DFT results

According to SevenNet-0 (machine-learned potential), the (010) surface of monoclinic Ge2 S1 Te1 (Cm) (16.1 Å film) has a surface energy σ of 0.18 J/m^2.
As measured, TiO2 (rutile, P42/mnm) has an electron affinity of 3.9 eV (approximate). At the RPBE level, the (110) surface of rutile (TiO2) (6.6 Å film) shows a CBM depth below vacuum of 4.86 eV.
According to DFT (PBE), orthorhombic Mo1 N2 W1 (Pmm2) has a D(E) averaged from about 0.4 eV below to about 0.4 eV above EF of 0.536 states/eV per atom, a Voigt–Reuss–Hill shear modulus of 131.0 GPa and an aggregate Young's modulus Y (VRH) of 349.9 GPa.
According to DFT-LDA, Nb on the Ti site in a sheet of Cd1 Cl6 Ti1 (1 in 4) has a cell spin magnetic moment of 0.995 μ_B and a largest on-site spin moment of 0.459 μ_B.
According to GFN1-xTB (tight binding), monoclinic Al2 As2 Ga3 P3 (Cm) has a Voigt–Reuss–Hill shear modulus of 34.84 GPa, an aggregate Young's modulus Y (VRH) of 88.50 GPa, a Poisson's ratio (Hill) of 0.270 and a theoretical Vickers hardness (Hv, empirical model) of 5.261 GPa.
According to PET-OMat-S (machine-learned potential), monoclinic Ag3 Zn1 (C2/m) has a Voigt–Reuss–Hill shear modulus of 23.62 GPa, an aggregate Young's modulus Y (VRH) of 65.06 GPa, a Poisson's ratio (Hill) of 0.377, a longitudinal wave velocity of the polycrystalline aggregate of 3.561 km/s, a S-wave velocity of the polycrystalline material of 1.581 km/s and a θD from the mean sound velocity of 206.2 K.
At the DFT (PBE) level, the (11-20) surface of rhombohedral Cd1 Pb3 S4 (R-3m) (4.1 Å film) shows an ionization energy of 4.93 eV.
As measured, GaAs (F-43m) has a formation enthalpy of -71 kJ/mol, or -0.368 eV/atom (298 K). According to DFT-LDA, zinc blende GaAs has an E_form of -0.32 eV/atom.
According to DFT (r2SCAN), a neutral Ni-on-Si antisite in ScNi2Si2 (I4/mmm) (25-atom cell) (remark: doubtful: the average over energy may be far from the value at the Fermi level itself, and can even change the other way) has a D(E) averaged from about 0.4 eV below to about 0.4 eV above EF of 0.644 states/eV per atom.
At the revPBE level, the (010) surface of monoclinic HfO2 (10.3 Å film) shows an ionization energy of 3.41 eV.
At the DFT (PBE) level, the (010) surface of orthorhombic Mo1 W1 (Cmmm) (11.1 Å film) shows a computed energy gap of 0.00 eV.
According to SevenNet-l3i5 (machine-learned potential), a neutral N vacancy (next to 6 Sc) in Sc3InN4 (C2/m) (32-atom cell, from the pure elements) has a defect formation enthalpy ΔHf of 3.76 eV.
At the DFT (PBE) level, orthorhombic B1 Co1 Ni1 (Ima2) shows a D(E) averaged from about 0.2 eV below to about 0.2 eV above EF of 1.025 states/eV per atom, a degree of spin polarisation around EF of -38.70 % and a largest on-site spin moment of 0.458 μ_B.
At the DFT (PBE) level, cubic Al3 In1 Sb4 (P-43m) shows an E_form of -0.15 eV/atom.
At the r2SCAN+D3(BJ) level, a two-dimensional (2D) nanosheet of monoclinic Hf2 S3 Se3 Ti1 (Cm) (1 layer) shows a mean nearest-neighbor separation of 2.525 angstrom, a separation of the outermost nuclei along the surface normal of 3.081 angstrom, a lattice parameter a of 3.626 angstrom and a b of 18.84 angstrom.
At the PBEsol+D3(BJ) level, monoclinic Ga1 In5 Sb6 (Cm) (remark: doubtful: it includes the strain energy of another functional's geometry) shows an E_form of 0.01 eV/atom.
According to DFT-LDA, hexagonal Mo1 N2 Zr1 (P-6m2) has a D(E) averaged from about 0.4 eV below to about 0.4 eV above EF of 0.423 states/eV per atom.
According to HSE06+D3(BJ), the (010) surface of orthorhombic Ge1 N2 Sn1 (Ima2) (11.5 Å film) has an ionization energy of 4.79 eV.
According to HSE06@PBE, the (110) surface of tetragonal Be1 O2 Zn1 (I-42d) (6.1 Å film) has a CBM depth below vacuum of 3.28 eV.
In the lab, KI (Fm-3m) shows a surface energy of 0.139 J/m² ((001) face, extrapolated to 0 K, cleavage or contact angle). According to PET-MAD-S 1.6 (machine-learned potential), the (110) surface of KI (Pm-3m) (9.2 Å film) has a surface energy σ of 0.16 J/m^2.
At the DFT (PBE) level, a substitutional Hf dopant in bcc Fe (Im-3m) (3.12% Hf) shows a lattice parameter a of 2.866 angstrom, an average bond length at the dopant site (8 nearest neighbors) of 2.569 angstrom and a per-atom volume change ΔV/V0 of 2.515 %.
According to DFT (PBE), a thin (10-10)-oriented layer of N1 Ta1 (about 8 Å thick, with W for the outermost Ta) has an E_vac − EF of 4.49 eV.
According to DFT (PBEsol), the (10-10) surface of V2N3 (P-3m1) (4.8 Å film) has a D(E) averaged from about 0.2 eV below to about 0.2 eV above EF of 0.366 states/eV per atom.
According to PET-MAD-S 1.6+D3(BJ) (machine-learned potential), a two-dimensional (2D) nanosheet of monoclinic Bi1 Sb3 Se2 Te4 (Cm) (2 layers) has a cleavage energy Ecl of 0.35 J/m^2.
According to PET-OMat-S (machine-learned potential), the (110) surface of NiCu (C2/m) (7.2 Å film) has a surface energy σ of 2.22 J/m^2.
At the DFT (r2SCAN) level, a neutral vacancy on the As sublattice in orthorhombic Al1 As1 In1 P1 (Pmm2) (32-atom cell) shows a largest on-site spin moment of 0.061 μ_B.
At the RPBE level, the (001) surface of Ag2CO3 (P21/m) (15.0 Å film) shows a CBM depth below vacuum of 4.99 eV.
At the DFT (PBE) level, the (010) surface of IrSbTe (Pca21) (12.8 Å film) shows a CBM depth below vacuum of 4.41 eV.
According to r2SCAN+rVV10, the (110) surface of orthorhombic Co1 Ni1 Si2 (Pmm2) (6.5 Å film) (remark: doubtful) has an E_vac − EF of 4.99 eV.
According to AM05, the (001) surface of monoclinic Al4 Ge1 O8 (C2/m) (15.2 Å film) (remark: doubtful: it includes the strain energy of another functional's geometry) has a surface energy σ of 1.83 J/m^2.
According to DFT (PBE), Pb4Zr2HfSnO12 (I4mm) has a direction-averaged hole mass mh (harmonic mean) of 0.783 m0.
At the PET-OMat-S (machine-learned potential) level, monoclinic Pb4 S1 Se1 Sn2 Te4 (Cm) shows a mean atomic volume of 32.7 Å^3/atom.